MoN on Cd2SeTe(110) was studied in r2SCAN with HSE06 band edges (remark: this method failed a lab check: a barrier's change between two contacts on one III–V crystal; this method failed a lab check: a barrier's change between two nitrides or other such compounds on Si or Ge), where its electron Schottky barrier equals 0.08 eV and its hole Schottky barrier equals 1.01 eV.